{"compound": "PtNi₅", "space_group": "P4/mmm", "system": "(110) face, 3.6 Å thick film", "method": "PBEsol+DMFT", "highest long-lived on-site d-electron moment in the paramagnetic (PM) phase [μ_B]": 0.675, "largest instantaneous d-electron local moment [μ_B]": 1.054, "mass enhancement m*/m": 4.140}
{"compound": "Pt2Te", "space_group": "P63/mmc", "system": "(10-10) surface, 13.5 Å film", "method": "hybrid DFT (HSE06)", "work function Φ [eV]": 4.97}